Relaxed structures from a DFT study of Ni on Ga's site at the P core of the Lomer edge dislocation in GaP (F-43m)

They can include metastable forms and reference structures, such as a clean host or a free molecule. Learned potentials proposed many of the starting structures, and made any amorphous part.

The defect in the dipole's cell (Ga279NiP280, net moment 1 μB), relaxed in r2SCAN:
560
Lattice="19.1433 -19.3605 -1.9294 19.1434 19.3605 1.9258 0 0 15.4207" pbc="T T T"
Ga 19.162 -17.3 -0.002
P 17.357 -15.867 -0.002
P 21.18 -15.919 -0.003
Ga 19.657 -11.771 -0.003
Ga 23.493 -11.805 -0.003
Ga 15.908 -11.67 -0.002
Ga 12.142 -11.509 -0.002
P 25.492 -10.458 -0.003
P 21.593 -10.388 -0.003
P 10.2 -10.261 -0.001
P 14.075 -10.262 -0.002
P 17.82 -10.335 -0.003
Ga 8.291 -6.413 -0.001
Ga 12.117 -6.417 -0.002
Ga 15.875 -6.308 -0.002
Ga 19.6 -6.218 -0.003
Ga 23.457 -6.207 -0.003
Ga 27.382 -6.128 -0.004
Ga 31.32 -6.127 -0.003
P 10.208 -5.16 -0.001
P 6.456 -5.023 0
P 13.956 -5.025 -0.001
P 17.662 -4.838 -0.002
P 21.475 -4.825 -0.003
P 25.361 -4.772 -0.003
P 33.345 -4.771 -0.003
P 29.352 -4.659 -0.002
Ga 8.994 -1.188 -0.001
Ga 11.416 -1.189 0
Ga 5.321 -0.79 0
Ga 15.095 -0.788 0
Ga 1.466 -0.714 0
Ga 18.966 -0.703 0.003
Ga 35.867 -0.669 -0.003
Ga 22.88 -0.632 0.022
Ga 26.746 -0.573 -0.005
Ga 31.914 -0.574 -0.001
P 24.703 0.83 0.113
P 18.785 -18.646 1.926
Ga 21.395 -14.552 1.925
Ga 17.58 -14.507 1.925
P 23.405 -13.202 1.925
P 19.541 -13.139 1.925
P 15.832 -12.994 1.925
Ga 10.201 -8.969 1.925
Ga 14.069 -8.968 1.925
Ga 17.827 -8.995 1.925
Ga 21.602 -8.997 1.925
Ga 25.487 -9.025 1.925
P 8.273 -7.703 1.927
P 12.139 -7.708 1.926
P 15.948 -7.624 1.925
P 19.693 -7.588 1.925
P 23.533 -7.613 1.925
P 27.419 -7.566 1.925
Ga 10.203 -3.881 1.926
Ga 6.573 -3.715 1.928
Ga 13.836 -3.716 1.926
Ga 17.472 -3.479 1.925
Ga 21.298 -3.448 1.925
Ga 25.239 -3.37 1.925
Ga 33.473 -3.371 1.925
Ga 29.335 -3.222 1.925
P 8.449 -2.428 1.927
P 11.963 -2.428 1.928
P 4.915 -2.128 1.928
P 15.499 -2.128 1.927
P 19.293 -2.062 1.925
P 23.158 -2.038 1.924
P 35.555 -2.033 1.924
P 27.161 -1.926 1.925
P 31.546 -1.929 1.925
Ga 7.858 1.832 1.927
Ga 12.56 1.831 1.928
Ga 3.882 2.014 1.927
Ga 16.55 2.014 1.927
Ga 20.458 2.087 1.925
Ni 24.092 2.084 1.928
Ga 34.514 2.121 1.924
Ga 27.644 2.553 1.925
Ga 30.975 2.578 1.925
P 10.21 2.983 1.927
P 5.988 3.33 1.927
P 14.436 3.326 1.928
P 18.401 3.441 1.927
P 22.278 3.516 1.924
P 25.636 3.641 1.926
P 32.925 3.771 1.924
P 29.305 4.107 1.924
Ga 8.269 7.414 1.927
Ga 12.146 7.414 1.927
Ga 16.063 7.553 1.927
Ga 19.894 7.592 1.927
Ga 23.647 7.685 1.925
Ga 27.402 7.842 1.924
P 10.208 8.879 1.927
P 14.065 8.902 1.927
P 17.96 8.976 1.927
P 21.736 9.024 1.926
P 25.479 9.101 1.925
Ga 19.962 13.138 1.926
Ga 23.682 13.05 1.926
Ga 16.105 13.152 1.927
P 18.087 14.533 1.926
P 21.897 14.52 1.926
P 24.707 0.828 3.739
P 10.196 -10.267 3.847
Ga 18.966 -0.703 3.848
Ga 22.881 -0.631 3.826
P 20.793 0.72 3.846
P 28.229 1.279 3.849
Ga 21.96 4.858 3.825
Ga 25.631 5.041 3.809
Ga 29.338 5.359 3.846
P 27.392 6.544 3.839
P 31.273 6.567 3.848
Ga 19.168 -17.301 3.853
P 17.364 -15.867 3.853
P 21.183 -15.919 3.853
Ga 19.657 -11.771 3.852
Ga 23.494 -11.805 3.852
Ga 15.908 -11.67 3.852
Ga 12.141 -11.511 3.85
P 25.493 -10.458 3.853
P 21.593 -10.388 3.852
P 14.074 -10.263 3.851
P 17.82 -10.335 3.853
Ga 8.291 -6.414 3.854
Ga 12.118 -6.418 3.853
Ga 15.876 -6.308 3.853
Ga 19.6 -6.218 3.853
Ga 23.457 -6.207 3.853
Ga 27.382 -6.128 3.853
Ga 31.32 -6.127 3.853
P 10.208 -5.16 3.854
P 6.457 -5.023 3.855
P 13.956 -5.025 3.853
P 17.662 -4.838 3.852
P 21.475 -4.824 3.852
P 25.361 -4.772 3.853
P 33.345 -4.772 3.853
P 29.353 -4.659 3.852
Ga 8.993 -1.188 3.854
Ga 11.415 -1.189 3.855
Ga 5.321 -0.79 3.855
Ga 15.095 -0.788 3.853
Ga 1.466 -0.713 3.855
Ga 35.868 -0.669 3.851
Ga 26.749 -0.575 3.856
Ga 31.914 -0.574 3.85
P 7.424 0.515 3.855
P 12.993 0.512 3.856
P 3.517 0.667 3.855
P 16.905 0.665 3.854
P 34.043 0.786 3.851
P 30.467 1.293 3.852
Ga 10.209 4.451 3.854
Ga 6.151 4.714 3.854
Ga 14.265 4.712 3.855
Ga 18.165 4.808 3.851
Ga 33.037 5.092 3.85
P 8.248 5.968 3.854
P 12.168 5.966 3.854
P 16.152 6.156 3.855
P 20.007 6.233 3.857
P 23.721 6.364 3.852
Ga 10.208 10.325 3.854
Ga 14.072 10.334 3.855
Ga 17.956 10.362 3.856
Ga 21.731 10.362 3.854
Ga 25.486 10.392 3.852
P 16.025 11.748 3.855
P 23.608 11.736 3.854
P 12.141 11.795 3.854
P 19.866 11.769 3.855
Ga 18.269 15.908 3.854
Ga 22.089 15.877 3.854
P 20.271 17.296 3.853
Ga 24.196 2.091 5.717
P 18.786 -18.646 5.781
Ga 21.396 -14.552 5.78
Ga 17.583 -14.507 5.78
P 23.406 -13.202 5.78
P 19.543 -13.138 5.78
P 15.836 -12.993 5.781
Ga 10.201 -8.974 5.777
Ga 14.069 -8.97 5.779
Ga 17.827 -8.995 5.78
Ga 21.602 -8.997 5.78
Ga 25.487 -9.026 5.78
P 8.274 -7.705 5.782
P 12.138 -7.711 5.779
P 15.948 -7.624 5.78
P 19.693 -7.588 5.78
P 23.533 -7.613 5.78
P 27.42 -7.567 5.78
Ga 10.203 -3.882 5.782
Ga 6.573 -3.715 5.783
Ga 13.836 -3.717 5.781
Ga 17.473 -3.478 5.778
Ga 21.303 -3.435 5.77
Ga 25.235 -3.369 5.78
Ga 33.474 -3.372 5.78
Ga 29.346 -3.226 5.781
P 8.45 -2.429 5.782
P 11.963 -2.429 5.783
P 4.916 -2.128 5.783
P 15.499 -2.128 5.781
P 19.293 -2.058 5.777
P 23.165 -2.013 5.765
P 35.555 -2.032 5.779
P 27.163 -1.931 5.778
P 31.548 -1.928 5.779
Ga 7.859 1.833 5.782
Ga 12.556 1.831 5.783
Ga 3.884 2.014 5.783
Ga 16.536 2.013 5.781
Ga 20.407 2.063 5.774
Ga 34.526 2.119 5.778
Ga 27.699 2.568 5.768
Ga 30.999 2.573 5.777
P 10.208 2.983 5.782
P 5.989 3.33 5.782
P 14.428 3.326 5.783
P 18.383 3.438 5.78
P 22.212 3.493 5.758
P 25.757 3.767 5.771
P 32.942 3.772 5.779
P 29.349 4.118 5.777
Ga 8.27 7.414 5.782
Ga 12.147 7.413 5.782
Ga 16.065 7.552 5.782
Ga 19.898 7.59 5.784
Ga 23.649 7.686 5.777
Ga 27.397 7.833 5.768
P 10.209 8.879 5.782
P 14.067 8.901 5.782
P 17.962 8.973 5.785
P 21.738 9.023 5.782
P 25.48 9.1 5.779
Ga 19.962 13.138 5.782
Ga 23.683 13.05 5.781
Ga 16.105 13.152 5.783
P 18.087 14.533 5.782
P 21.898 14.52 5.782
Ga 19.168 -17.301 7.708
P 17.365 -15.867 7.708
P 21.183 -15.919 7.708
Ga 19.658 -11.77 7.708
Ga 23.494 -11.805 7.708
Ga 15.91 -11.668 7.709
Ga 12.146 -11.509 7.709
P 25.493 -10.458 7.708
P 21.594 -10.387 7.708
P 10.205 -10.258 7.709
P 14.077 -10.26 7.708
P 17.822 -10.333 7.709
Ga 8.292 -6.415 7.709
Ga 12.116 -6.422 7.708
Ga 15.876 -6.308 7.707
Ga 19.602 -6.213 7.705
Ga 23.455 -6.206 7.707
Ga 27.382 -6.128 7.708
Ga 31.322 -6.129 7.708
P 10.209 -5.161 7.71
P 6.458 -5.024 7.71
P 13.954 -5.028 7.709
P 17.662 -4.836 7.707
P 21.478 -4.815 7.702
P 25.359 -4.771 7.707
P 33.345 -4.771 7.707
P 29.354 -4.661 7.708
Ga 8.994 -1.188 7.71
Ga 11.415 -1.189 7.71
Ga 5.321 -0.79 7.71
Ga 15.093 -0.789 7.709
Ga 1.466 -0.713 7.71
Ga 18.957 -0.71 7.707
Ga 22.846 -0.666 7.702
Ga 35.868 -0.669 7.707
Ga 26.786 -0.58 7.703
Ga 31.916 -0.576 7.706
P 7.424 0.515 7.71
P 12.991 0.512 7.711
P 3.518 0.667 7.71
P 16.901 0.665 7.709
P 20.782 0.716 7.705
P 24.668 0.789 7.692
P 34.044 0.786 7.706
P 28.23 1.294 7.705
P 30.47 1.295 7.707
Ga 10.209 4.451 7.71
Ga 6.152 4.714 7.71
Ga 14.265 4.711 7.71
Ga 18.166 4.804 7.708
Ga 21.984 4.839 7.696
Ga 25.657 5.082 7.701
Ga 33.042 5.093 7.707
Ga 29.349 5.363 7.705
P 8.248 5.968 7.71
P 12.169 5.966 7.71
P 16.155 6.154 7.71
P 20.022 6.215 7.707
P 23.725 6.363 7.706
P 27.415 6.567 7.706
P 31.282 6.571 7.706
Ga 10.209 10.324 7.71
Ga 14.074 10.333 7.71
Ga 17.958 10.36 7.712
Ga 21.732 10.361 7.709
Ga 25.487 10.39 7.708
P 16.027 11.747 7.711
P 23.61 11.734 7.709
P 12.142 11.794 7.71
P 19.867 11.768 7.71
Ga 18.27 15.909 7.709
Ga 22.09 15.877 7.709
P 20.271 17.297 7.708
P 18.786 -18.647 9.636
Ga 21.396 -14.552 9.636
Ga 17.583 -14.507 9.636
P 23.406 -13.202 9.635
P 19.543 -13.138 9.635
P 15.836 -12.993 9.636
Ga 10.2 -8.974 9.641
Ga 14.07 -8.969 9.637
Ga 17.829 -8.991 9.636
Ga 21.601 -8.996 9.635
Ga 25.486 -9.025 9.635
P 8.273 -7.704 9.638
P 12.138 -7.711 9.64
P 15.949 -7.623 9.637
P 19.696 -7.581 9.635
P 23.532 -7.611 9.635
P 27.419 -7.566 9.635
Ga 10.203 -3.882 9.637
Ga 6.573 -3.715 9.638
Ga 13.836 -3.717 9.636
Ga 17.471 -3.479 9.635
Ga 21.296 -3.446 9.635
Ga 25.231 -3.373 9.635
Ga 33.475 -3.373 9.635
Ga 29.349 -3.227 9.635
P 8.449 -2.429 9.636
P 11.962 -2.429 9.638
P 4.915 -2.128 9.638
P 15.498 -2.129 9.637
P 19.291 -2.061 9.636
P 23.154 -2.027 9.635
P 35.555 -2.032 9.634
P 27.157 -1.928 9.635
P 31.548 -1.928 9.635
Ga 7.859 1.832 9.637
Ga 12.555 1.831 9.638
Ga 3.884 2.013 9.638
Ga 16.534 2.012 9.637
Ga 20.399 2.057 9.636
Ga 24.184 2.112 9.636
Ga 34.526 2.119 9.634
Ga 27.702 2.571 9.635
Ga 31 2.573 9.635
P 10.208 2.983 9.637
P 5.989 3.33 9.637
P 14.428 3.326 9.638
P 18.38 3.438 9.638
P 22.203 3.491 9.636
P 25.76 3.77 9.636
P 32.943 3.772 9.635
P 29.35 4.12 9.635
Ga 8.27 7.414 9.637
Ga 12.148 7.413 9.638
Ga 16.067 7.551 9.638
Ga 19.905 7.579 9.637
Ga 23.649 7.684 9.636
Ga 27.409 7.846 9.635
P 10.209 8.879 9.637
P 14.068 8.9 9.637
P 17.968 8.966 9.637
P 21.739 9.021 9.637
P 25.481 9.098 9.636
Ga 23.683 13.049 9.636
Ga 19.963 13.138 9.637
Ga 16.105 13.152 9.637
P 18.088 14.533 9.636
P 21.899 14.52 9.636
Ga 19.168 -17.301 11.564
P 17.364 -15.867 11.563
P 21.183 -15.919 11.563
Ga 19.656 -11.771 11.563
Ga 23.493 -11.805 11.563
Ga 15.908 -11.669 11.564
Ga 12.141 -11.512 11.567
P 25.492 -10.459 11.563
P 21.593 -10.387 11.562
P 10.196 -10.268 11.571
P 14.073 -10.263 11.565
P 17.821 -10.334 11.562
Ga 8.291 -6.413 11.565
Ga 12.118 -6.417 11.565
Ga 15.877 -6.307 11.564
Ga 19.602 -6.213 11.566
Ga 23.455 -6.206 11.563
Ga 27.382 -6.128 11.563
Ga 31.322 -6.129 11.562
P 10.208 -5.16 11.565
P 6.457 -5.023 11.566
P 13.956 -5.024 11.565
P 17.662 -4.835 11.565
P 21.478 -4.816 11.568
P 25.359 -4.771 11.563
P 33.345 -4.772 11.562
P 29.353 -4.66 11.563
Ga 8.994 -1.189 11.564
Ga 11.415 -1.189 11.565
Ga 5.321 -0.79 11.565
Ga 15.093 -0.789 11.564
Ga 1.466 -0.714 11.565
Ga 18.957 -0.71 11.565
Ga 22.846 -0.666 11.568
Ga 35.868 -0.669 11.562
Ga 26.785 -0.58 11.567
Ga 31.916 -0.576 11.564
P 7.424 0.515 11.565
P 12.991 0.512 11.566
P 3.517 0.667 11.565
P 16.901 0.665 11.565
P 20.781 0.716 11.567
P 24.668 0.789 11.579
P 34.044 0.786 11.562
P 28.23 1.294 11.565
P 30.47 1.295 11.563
Ga 10.209 4.45 11.565
Ga 6.152 4.714 11.565
Ga 14.265 4.711 11.566
Ga 18.166 4.804 11.567
Ga 21.983 4.839 11.576
Ga 25.657 5.081 11.57
Ga 33.042 5.092 11.563
Ga 29.349 5.363 11.565
P 8.248 5.967 11.565
P 12.169 5.966 11.565
P 16.155 6.154 11.566
P 20.022 6.215 11.567
P 23.725 6.363 11.566
P 27.415 6.566 11.565
P 31.282 6.571 11.563
Ga 10.209 10.324 11.565
Ga 14.074 10.332 11.565
Ga 17.957 10.361 11.563
Ga 21.732 10.361 11.564
Ga 25.487 10.39 11.563
P 16.027 11.747 11.563
P 23.61 11.734 11.564
P 12.142 11.793 11.565
P 19.867 11.768 11.564
Ga 18.27 15.908 11.564
Ga 22.09 15.877 11.564
P 20.271 17.296 11.563
P 18.785 -18.647 13.491
Ga 21.394 -14.552 13.491
Ga 17.58 -14.507 13.491
P 23.405 -13.202 13.49
P 19.54 -13.139 13.491
P 15.832 -12.994 13.491
Ga 10.201 -8.969 13.493
Ga 14.069 -8.968 13.491
Ga 17.827 -8.994 13.49
Ga 21.602 -8.997 13.49
Ga 25.486 -9.026 13.49
P 8.272 -7.703 13.493
P 12.139 -7.708 13.492
P 15.948 -7.624 13.491
P 19.693 -7.588 13.49
P 23.533 -7.613 13.49
P 27.419 -7.567 13.49
Ga 10.204 -3.881 13.492
Ga 6.573 -3.715 13.493
Ga 13.837 -3.715 13.492
Ga 17.473 -3.477 13.493
Ga 21.303 -3.436 13.5
Ga 25.235 -3.369 13.491
Ga 33.475 -3.372 13.491
Ga 29.345 -3.225 13.49
P 8.449 -2.429 13.492
P 11.963 -2.428 13.493
P 4.915 -2.128 13.493
P 15.499 -2.127 13.493
P 19.293 -2.058 13.495
P 23.164 -2.014 13.505
P 35.555 -2.032 13.49
P 27.162 -1.93 13.493
P 31.547 -1.929 13.491
Ga 7.858 1.832 13.492
Ga 12.556 1.831 13.493
Ga 3.884 2.013 13.493
Ga 16.536 2.013 13.493
Ga 20.407 2.063 13.498
Ga 34.525 2.119 13.49
Ga 27.699 2.568 13.502
Ga 30.999 2.573 13.494
P 10.208 2.983 13.493
P 5.989 3.33 13.492
P 14.428 3.326 13.494
P 18.382 3.439 13.496
P 22.211 3.493 13.514
P 25.757 3.766 13.5
P 32.942 3.771 13.49
P 29.349 4.118 13.492
Ga 8.269 7.414 13.492
Ga 12.147 7.413 13.493
Ga 16.065 7.552 13.493
Ga 19.897 7.591 13.489
Ga 23.648 7.686 13.494
Ga 27.396 7.832 13.503
P 10.208 8.879 13.492
P 14.066 8.901 13.492
P 17.961 8.973 13.49
P 21.737 9.023 13.492
P 25.48 9.1 13.493
Ga 19.962 13.138 13.491
Ga 23.683 13.05 13.492
Ga 16.106 13.151 13.491
P 18.087 14.533 13.491
P 21.898 14.52 13.491
Ga 24.194 2.091 13.555
P 7.424 0.515 15.42
P 12.993 0.512 15.421
P 3.517 0.667 15.421
P 16.905 0.665 15.421
P 20.793 0.72 15.426
P 34.043 0.786 15.417
P 28.228 1.279 15.421
P 30.466 1.293 15.418
Ga 10.208 4.451 15.421
Ga 6.151 4.714 15.42
Ga 14.264 4.711 15.422
Ga 18.163 4.808 15.424
Ga 21.957 4.859 15.445
Ga 33.037 5.092 15.418
Ga 29.337 5.358 15.423
P 8.247 5.968 15.42
P 12.168 5.966 15.421
P 16.151 6.156 15.421
P 20.006 6.234 15.417
P 23.72 6.364 15.42
P 27.39 6.543 15.432
P 31.272 6.566 15.42
Ga 10.208 10.325 15.42
Ga 14.073 10.334 15.42
Ga 17.956 10.362 15.419
Ga 21.731 10.362 15.42
Ga 25.486 10.392 15.419
P 16.025 11.748 15.419
P 23.608 11.736 15.419
P 12.141 11.794 15.42
P 19.866 11.769 15.419
Ga 18.27 15.908 15.419
Ga 22.089 15.877 15.419
P 20.271 17.296 15.419
Ga 25.629 5.04 15.463
